Computed values

Calculations on Na on Al's site in InAl7N8 (Cm) (an ordered alloy, on the 2a site with 4 N neighbours at a mean 1.91 Å) with r2SCAN with HSE06 band edges + a polaron self-interaction correction yield a ZPL energy for electron capture by the -1 charge state of 2.51 eV, a d_FC (electron capture, initial charge state -1) of 0.63 eV, an average phonon energy ⟨ħω⟩ for electron trapping at a defect of charge -1 of 73 meV, a Huang–Rhys factor S (lower bound, electron capture, q = -1) of 8.6, a classical barrier for nonradiative electron capture in the -1 charge state of 1.41 eV and a spectral width of the emission at room temperature (e⁻ capture, initial q = -1) of 0.53 eV.

With DFT-r2SCAN, we obtain for substitutional Ca on the Si sublattice paired with a single Si vacancy in CaSi (Cmcm, #63) (remark: this method missed its lab check on diffusion in compounds; uses lower magnetic states in which it wasn't relaxed) a migration energy E_m (∥ c) of 1.76 eV, an E_a of diffusion along [001], formation energy included, stoichiometric material at 300 °C of 5.47 eV and a diffusion barrier along [001] with the lowest metastable state along the pathway as the energy zero of 0.81 eV.

Calculations on the gas-phase dissociative ionization e⁻ + RhMe2 → RhMe + CH3⁺ + 2 e⁻ with CCSD(T)//ωB97X-D3(BJ) (remark: not checked against measurements; a ground state's spin is unsure) yield a thermochemical onset at 0 K of 12.23 eV.

Calculations on the Mg_B defect in c-BN (defect charge +1, spin magnetic moment 2 μ_B) with PBEsol (partly with r2SCAN force constants) + T-matrix (remark: not checked against measurements; the defect's scattering is probably a little low; a weak resonance can come from the cell's size; leaves out scattering by the defect's spin or reorientation; rough, as its spin state depends on the k-points) yield a phonon frequency at the scattering resonance of 8.3 THz.

With HSE06 on r2SCAN geometries, we obtain for an O atom (bonded to 1 Ga and 2 Zn; to 1 Ga and 3 Zn without the defect; 3.33 Å from the defect) at an O vacancy (charge +2; the missing O was bonded to 1 In, 2 Ga and 1 Zn; nearest metals In at 2.2 Å, Ga at 2.2 Å, Ga at 2.4 Å, Zn at 3.1 Å and Ga at 3.2 Å) in amorphous In-Ga-Zn oxide (In:Ga:Zn = 4:2:3) (remark: such values missed their lab check; a learned potential made the glass; the structure isn't a minimum in HSE06) a C_Q (e²qQ/h) of ¹⁷O of 4.18 MHz.

Calculations on CCHCO(ads) → CHC(ads) + CO(ads) on Rh(111) with r2SCAN+rVV10//rev-vdW-DF2 (remark: not checked against measurements; the slab's lower magnetic state isn't used) yield a ΔE of reaction with adsorbates at infinite separation of -0.65 eV.

Calculations on Cu3Ag surface alloy on Cu(100), confined to the top layer with RPBE (remark: the added element's arrangement is assumed) yield a WF of 4.24 eV.

With DFT-r2SCAN, we obtain for an ordered alloy formed by replacing 1 out of every 8 Al atoms with Ga in AlN (P6₃mc, #186) (B4 parent lattice, cell formula Al₇GaN₈, cell symmetry P3m1, total charge 0, shear plane (101̄0), shear direction [1̄21̄0], all other stresses zero) an Al-N bond length (most elongated bond of this type) under a shear strain of 0% of 1.880 Å, an Al-N bond length (most elongated bond of this type) under a shear strain of 1.4% of 1.883 Å, an Al-N bond length (most elongated bond of this type) under a shear strain of 3.5% of 1.888 Å, an Al-N bond length (most elongated bond of this type) under a shear strain of 7% of 1.895 Å, an Al-N bond length (most elongated bond of this type) under a shear strain of 10.5% of 1.903 Å and an Al-N bond length (most elongated bond of this type) under a shear strain of 14% of 1.911 Å.

Calculations on gaseous GaF2I (name: difluoroiodogallium) with binary-encounter-Bethe (BEB) theory on Hartree-Fock orbitals with an ωB97M-V threshold (remark: not checked against measurements) yield a σ_ion (total, electron impact, 100 eV) of 8.52 Å², a σ_ion (total, electron impact, 200 eV) of 7.15 Å², a σ_ion (total, electron impact, 500 eV) of 4.54 Å² and a σ_ion (total, electron impact, 1000 eV) of 2.88 Å².

Calculations on the reaction 2 Ir(CH2CHCH2)(CO)3(g) + 9 AlH(CH3)2(g) → Ir2Al9(s) + 12 C2H2(g) + 6 CO(g) + 49/2 H2(g) with rev-vdW-DF2 (remark: this method missed its lab check, putting depositions too far uphill) yield an electronic reaction energy ΔE_r of 29.31 eV, a free energy of reaction, ΔG_r, at 200 °C and a partial pressure of 1 bar for each gas of 8.05 eV, a free energy of reaction, ΔG_r, at 300 °C and a partial pressure of 1 bar for each gas of 4.48 eV and a free energy of reaction, ΔG_r, at 400 °C and a partial pressure of 1 bar for each gas of 0.88 eV.

Calculations on the reaction [C2H3O2]* + Mo(MeCp)(CO)2(NO) → [C2H3O2]Mo(MeCp)(CO)(NO)* + CO (Mo(MeCp)(CO)2(NO) = dicarbonyl(methylcyclopentadienyl)(nitrosyl)molybdenum) at a full inhibitor layer of acetic acid (bound by AcOH → C2H3O2* + ½ H2; 7.4 per nm²), less one molecule per cell, on clean (110) facet of W (lateral cell area 1.48 nm², under 10 Pa of gas) with transition-state theory on r2SCAN+rVV10 (remark: not checked against measurements; an unconfirmed saddle; with estimated vibrations) yield a log10 of the forward prefactor in s⁻¹ at 250 °C, with the adsorbed state as the initial state of 8.9 and a log10(k/s⁻¹) from the adsorbed state at 250 °C of -12.2.

Calculations on the etch step (*C)3SiH + H(g) → (*C)2SiH2 + *C• (H• breaking the Si-C back bond, from the Si side) on H-terminated 4H-SiC(0001) (one H per surface Si atom) (lateral cell size: 0.98 nm²) with HSE06-D3(BJ)//r2SCAN+rVV10 (remark: not checked against measurements; on the hexagonally stacked one of this polytype's two terraces) yield a reactant adsorption energy (negative if bound) of -0.01 eV and a relative energy of the product (separated reactants = 0) of 0.53 eV.

With RPBE//r2SCAN+rVV10, we obtain for the reaction OH* + aniline → NHPh* + H2O (surface group's replacement) on hydroxylated MgO(111) with 13.1 μ-OH per nm² (0.91 nm² simulation cell) (remark: not checked against measurements) an adsorption energy before reaction (negative if bound) of 0.27 eV.

Calculations on the formation of SiH₃(NH₂) and Si(OH)(NH₂)₂(SiH₃) from Si(NH₂)₂(SiH₃)(NHSiH₃) and H₂O in aqueous solution (undissociated solutes at 1 mol L⁻¹ in pure water, no explicit solvent molecules) with ωB97M-V/SMD//B3LYP-D4 (remark: checked against only a few measurements) yield a ΔG at 25 °C of -39.8 kJ/mol and a reaction energy (electronic, no ZPE or thermal corrections) of -25.2 kJ/mol.

Calculations on the reaction Al(CH3CH(CH2)CH3)2(Cp)* → Al(CH3CH(CH2)CH3)2* + (Cp)* on Al-terminated RuAl(100) with harmonic transition-state theory on RPBE//rev-vdW-DF2 (remark: no saddle, and the path may rise further; the reactant is unbound in this method, so this means little) yield a log₁₀ of the forward rate constant k_f (s⁻¹) at 200 °C of 12.0, a log₁₀ of the forward rate constant k_f (s⁻¹) at 300 °C of 12.1 and a log₁₀ of the forward rate constant k_f (s⁻¹) at 400 °C of 12.1.

Calculations on Ga on Au's site in Au (Fm-3m) with DFT-PBEsol (remark: this method missed its lab check) yield an isotropic elastic dipole (positive for lattice expansion) of -1.1 eV.